Computed values

With transition-state theory on HSE06-D3(BJ)//r2SCAN+rVV10, we obtain for the reaction O-H* + Hf(OtBu)4 → O-Hf(OtBu)3* + tBuOH (Hf(OtBu)4 = tetrakis(tert-butoxo)hafnium) at a full inhibitor layer of acetic acid (bound by AcOH + OH* → C2H3O2* + H2O; 3.4 per nm²), less one molecule per cell, on amorphous SiO2 with 4.1 OH per nm² (1.45 nm² cell, gas at 10 Pa) (remark: not checked against measurements; an unconfirmed saddle; one patch of a glass that a learned potential made; the slab has a lower form; with estimated vibrations) an Arrhenius activation energy of the reaction from the adsorbed state at 250 °C of 0.36 eV, a lg(k/s⁻¹) for the reaction starting from the adsorbed state, 250 °C of 9.6, a log10 of the backward rate constant (s⁻¹) at 250 °C of 7.9 and a log10 of the probability of reaction per gas-surface collision at 250 °C of -3.4.

Calculations on the reaction Ru(EtCp)2 → C14H17Ru* + H* (by C-H scission; Ru(EtCp)2 = bis(ethylcyclopentadienyl)ruthenium) on W(110) (clean surface) (1.13 nm² cell, gas at 10 Pa) with transition-state theory on rev-vdW-DF2//r2SCAN+rVV10 (remark: this method missed its lab check on sticking probabilities; crowded by its periodic images; the adsorbed molecule has a nearly broken bond) yield an Arrhenius activation energy of the reaction from the adsorbed state at 250 °C of 0.27 eV and a lg(k/s⁻¹) for the reaction starting from the adsorbed state, 250 °C of 10.7.

Calculations on the reaction O-H* + HfCl4 → O-HfCl3* + HCl at a full inhibitor layer of (dimethylamino)trimethylsilane (bound by SiMe3(NMe2) + H* → SiC3H9* + C2H7N; 2.5 per nm²) on amorphous HfO2 with 6.7 OH per nm² (1.19 nm² cell, gas at 10 Pa) with transition-state theory on ωB97M-V//r2SCAN+rVV10 (remark: not checked against measurements; one patch of a glass that a learned potential made; with estimated vibrations) yield an Arrhenius activation energy of the reaction from the adsorbed state at 250 °C of 1.07 eV, a lg(k/s⁻¹) for the reaction starting from the adsorbed state, 250 °C of 2.8, a log10 of the backward rate constant (s⁻¹) at 250 °C of 8.4 and a log10 of the probability of reaction per gas-surface collision at 250 °C of -1.0.

With transition-state theory on rev-vdW-DF2//r2SCAN+rVV10, we obtain for the reaction [C4H9S]* + WCl5 → Cl* + [C4H9S]WCl4 at a full inhibitor layer of butanethiol (bound by BuSH → C4H9S* + ½ H2; 5.6 per nm²), less one molecule per cell, on clean TiN(100) surface (1.78 nm² cell, gas at 10 Pa) (remark: not checked against measurements; from a constrained structure, not a true saddle; its electronic state is in doubt; the reference layer relaxed to a lower form; the top may be a constrained point on the way into the layer; with estimated vibrations) an Arrhenius activation energy of the reaction from the adsorbed state at 400 °C of 1.17 eV and a lg(k/s⁻¹) for the reaction starting from the adsorbed state, 400 °C of 3.4.

With transition-state theory on optB88-vdW//r2SCAN+rVV10, we obtain for the reaction Si(nBu)(OH)3 → C4H11O3Si* + H* (by O-H scission, opening one of the surface's Si-N bonds; Si(nBu)(OH)3 = butyltrihydroxysilane) on amorphous Si3N4 with 4.3 NH2 and 4.3 NH per nm² (1.16 nm² cell, gas at 10 Pa) (remark: r2SCAN+rVV10 missed its lab check on sticking probabilities; crowded by its periodic images; its edge-sharing tetrahedra may be unusually reactive; one patch of a glass that a learned potential made; the slab has a lower form) an Arrhenius activation energy of the reaction from the adsorbed state at 250 °C of 0.99 eV, a lg(k/s⁻¹) for the reaction starting from the adsorbed state, 250 °C of 2.8, a log10 of the backward rate constant (s⁻¹) at 250 °C of -2.0 and a log10 of the gross forward rate per site in s⁻¹ at 250 °C, not corrected for the reverse reaction of 0.8.

Calculations on the reaction O-H* + SiMe3(NMe2) → O-SiMe3* + HNMe2 (SiMe3(NMe2) = (dimethylamino)trimethylsilane) on amorphous Ta2O5 with 4.7 OH per nm² (1.27 nm² cell, gas at 10 Pa) with transition-state theory on rev-vdW-DF2//r2SCAN+rVV10 (remark: this method missed its lab check on sticking probabilities; a lower path may exist; one patch of a glass that a learned potential made; the slab has a lower form; with estimated vibrations) yield an Arrhenius activation energy of the reaction from the adsorbed state at 250 °C of 0.48 eV, a lg(k/s⁻¹) for the reaction starting from the adsorbed state, 250 °C of 10.0, a log10 of the backward rate constant (s⁻¹) at 250 °C of 5.0 and a log10 of the probability of reaction per gas-surface collision at 250 °C of -1.0.

Calculations on the reaction [C5H9O2]* + MoO2Cl2 → Cl* + [C5H9O2]MoO2Cl* at a full inhibitor layer of pivalic acid (bound by tBuCOOH + OH* → C5H9O2* + H2O; 3.6 per nm²) on amorphous Al2O3 with 7.2×10¹⁴ OH/cm² (1.11 nm² cell, gas at 10 Pa) with transition-state theory on HSE06-D3(BJ)//r2SCAN+rVV10 (remark: not checked against measurements; a higher saddle may lie on the way; an unconfirmed saddle; one patch of a glass that a learned potential made; the slab has a lower form; with estimated vibrations) yield an Arrhenius activation energy of the reaction from the adsorbed state at 400 °C of 2.27 eV, a lg(k/s⁻¹) for the reaction starting from the adsorbed state, 400 °C of -4.6, a log10 of the backward rate constant (s⁻¹) at 400 °C of 4.8 and a log10 of the gross forward rate per site in s⁻¹ at 400 °C, not corrected for the reverse reaction of -15.1.

With transition-state theory on HSE06-D3(BJ)//r2SCAN+rVV10, we obtain for the reaction O-H* + Ru(EtCp)2 → O-Ru(EtCp)* + EtCpH (Ru(EtCp)2 = bis(ethylcyclopentadienyl)ruthenium) at a full inhibitor layer of butanethiol (bound by BuSH + OH* → C4H9S* + H2O; 3.0 per nm²), less one molecule per cell, on hydroxylated monoclinic ZrO2(-111) with 4.5 bridging OH nm⁻² (1.33 nm² cell, gas at 10 Pa) (remark: not checked against measurements; from a constrained structure, not a true saddle; with estimated vibrations) an Arrhenius activation energy of the reaction from the adsorbed state at 250 °C of 2.80 eV, a lg(k/s⁻¹) for the reaction starting from the adsorbed state, 250 °C of -14.5 and a log10 of the probability of reaction per gas-surface collision at 250 °C of -21.2.

With transition-state theory on rev-vdW-DF2//r2SCAN+rVV10, we obtain for the reaction [C6H5N]H* + MoO2Cl2 → [C6H5N]MoO2Cl* + HCl at a full inhibitor layer of aniline (bound by aniline → C6H6N* + ½ H2; 2.0 per nm²) on Co(0001) (clean surface) (1.47 nm² cell, gas at 10 Pa) (remark: not checked against measurements; from a constrained structure, not a true saddle; with estimated vibrations) an Arrhenius activation energy of the reaction from the adsorbed state at 400 °C of 0.76 eV, a lg(k/s⁻¹) for the reaction starting from the adsorbed state, 400 °C of 7.5, a log10 of the backward rate constant (s⁻¹) at 400 °C of 6.0 and a log10 of the probability of reaction per gas-surface collision at 400 °C of -0.6.

Calculations on the reaction OH* + BuSH → SBu* + H2O (BuSH = butanethiol) on Si(100)-(2×1) with one Si–OH and one Si–H per dimer and all Si–OH sites along the same edge of the row (1.18 nm² cell, gas at 10 Pa) with transition-state theory on ωB97M-V//r2SCAN+rVV10 (remark: r2SCAN+rVV10 missed its lab check on sticking probabilities) yield an Arrhenius activation energy of the reaction from the adsorbed state at 250 °C of 1.15 eV, a lg(k/s⁻¹) for the reaction starting from the adsorbed state, 250 °C of 0.8, a log10 of the backward rate constant (s⁻¹) at 250 °C of 1.3 and a log10 of the probability of reaction per gas-surface collision at 250 °C of -11.9.

Calculations on the reaction Ta(NMe2)5 → C10H29N5Ta* + H* (by C-H scission; Ta(NMe2)5 = pentakis(dimethylamido)tantalum) at a full inhibitor layer of butanethiol (bound by BuSH → C4H9S* + ½ H2; 5.7 per nm²) on bare Ru(0001) (1.57 nm² cell, gas at 10 Pa) with transition-state theory on optB88-vdW//r2SCAN+rVV10 (remark: not checked against measurements; a surface atom is drawn up, over an unknown barrier; from a constrained structure, not a true saddle; with estimated vibrations) yield an Arrhenius activation energy of the reaction from the adsorbed state at 250 °C of 6.11 eV, a lg(k/s⁻¹) for the reaction starting from the adsorbed state, 250 °C of -49.3 and a log10 of the probability of reaction per gas-surface collision at 250 °C of -61.5.

With transition-state theory on r2SCAN+rVV10, we obtain for the reaction [C5H4N]* + Hf(MeCp)2Me(OMe) → Me* + [C5H4N]Hf(MeCp)2(OMe)* (Hf(MeCp)2Me(OMe) = methoxo(methyl)bis(methylcyclopentadienyl)hafnium) at a full inhibitor layer of pyridine (bound by pyridine → C5H4N* + ½ H2; 4.7 per nm²) on Cu(111) (clean surface) (1.48 nm² cell, gas at 10 Pa) (remark: not checked against measurements; from a constrained structure, not a true saddle; with estimated vibrations) an Arrhenius activation energy of the reaction from the adsorbed state at 250 °C of 5.81 eV, a log10 of the prefactor of the reaction from the adsorbed state in s⁻¹ at 250 °C of 11.6, a lg(k/s⁻¹) for the reaction starting from the adsorbed state, 250 °C of -44.4 and a log10 of the probability of reaction per gas-surface collision at 250 °C of -57.4.

With transition-state theory on r2SCAN+rVV10, we obtain for the reaction Mo(cht)(CO)3 → Mo(cht)(CO)2* + CO* (Mo(cht)(CO)3 = tricarbonyl(cycloheptatriene)molybdenum) on Mo(110) (clean surface) (1.12 nm² cell, gas at 10 Pa) (remark: this method missed its lab check on sticking probabilities; a higher saddle may lie on the way; the adsorbed molecule has a nearly broken bond) an Arrhenius activation energy of the reaction from the adsorbed state at 250 °C of 0.45 eV, a log10 of the prefactor of the reaction from the adsorbed state in s⁻¹ at 250 °C of 12.4, a lg(k/s⁻¹) for the reaction starting from the adsorbed state, 250 °C of 8.1 and a log10 of the gross forward rate per site in s⁻¹ at 250 °C, not corrected for the reverse reaction of 4.1.

Calculations on the reaction aniline → C6H6N* + H* (by C-H scission) on clean RuO2(110) surface (1.18 nm² cell, gas at 10 Pa) with transition-state theory on r2SCAN+rVV10 (remark: this method missed its lab check on sticking probabilities; r2SCAN+rVV10's magnetism here may be an artefact; with estimated vibrations) yield an Arrhenius activation energy of the reaction from the adsorbed state at 250 °C of 0.56 eV, a log10 of the prefactor of the reaction from the adsorbed state in s⁻¹ at 250 °C of 12.8, a lg(k/s⁻¹) for the reaction starting from the adsorbed state, 250 °C of 7.4, a log10 of the backward rate constant (s⁻¹) at 250 °C of 6.8 and a log10 of the gross forward rate per site in s⁻¹ at 250 °C, not corrected for the reverse reaction of 4.4.

Calculations on the reaction [C4H9S]* + Ru(EtCp)2 → EtCp* + [C4H9S]Ru(EtCp) (Ru(EtCp)2 = bis(ethylcyclopentadienyl)ruthenium) at a full inhibitor layer of butanethiol (bound by BuSH + OH* → C4H9S* + H2O; 5.6 per nm²), less one molecule per cell, on Cu2O(100) model of the Cu native oxide, with 5.6 bridging OH sites per nm² (1.43 nm² cell, gas at 10 Pa) with transition-state theory on HSE06-D3(BJ)//r2SCAN+rVV10 (remark: not checked against measurements; a structure isn't fully relaxed; a surface atom is drawn up, over an unknown barrier; from a constrained structure, not a true saddle; with estimated vibrations) yield an Arrhenius activation energy of the reaction from the adsorbed state at 250 °C of 5.04 eV, a lg(k/s⁻¹) for the reaction starting from the adsorbed state, 250 °C of -34.5 and a log10 of the probability of reaction per gas-surface collision at 250 °C of -47.4.

With transition-state theory on optB88-vdW//r2SCAN+rVV10, we obtain for the reaction O-H* + Ru(EtCp)2 → O-Ru(EtCp)* + EtCpH (Ru(EtCp)2 = bis(ethylcyclopentadienyl)ruthenium) at a full inhibitor layer of acetic acid (bound by AcOH + OH* → C2H3O2* + H2O; 3.4 per nm²) on native oxide of tungsten, modeled as amorphous WO3 with 4.1 OH per nm² (1.46 nm² cell, gas at 10 Pa) (remark: not checked against measurements; from a constrained structure, not a true saddle; one patch of a glass that a learned potential made; with estimated vibrations) an Arrhenius activation energy of the reaction from the adsorbed state at 250 °C of 2.76 eV, a lg(k/s⁻¹) for the reaction starting from the adsorbed state, 250 °C of -13.4, a log10 of the backward rate constant (s⁻¹) at 250 °C of -1.2 and a log10 of the probability of reaction per gas-surface collision at 250 °C of -21.4.

With transition-state theory on r2SCAN+rVV10, we obtain for the reaction [C6H5N]H* + HfCl4 → [C6H5N]HfCl3* + HCl at a full inhibitor layer of aniline (bound by aniline → C6H6N* + H*; 2.7 per nm²) on bare NiSi(010) slab cut from the Pnma cell with b as its shortest edge (1.13 nm² cell, gas at 10 Pa) (remark: not checked against measurements; from a constrained structure, not a true saddle; the slab has a lower form; with estimated vibrations) an Arrhenius activation energy of the reaction from the adsorbed state at 250 °C of 2.13 eV, a log10 of the prefactor of the reaction from the adsorbed state in s⁻¹ at 250 °C of 13.1, a lg(k/s⁻¹) for the reaction starting from the adsorbed state, 250 °C of -7.4 and a log10 of the probability of reaction per gas-surface collision at 250 °C of -14.2.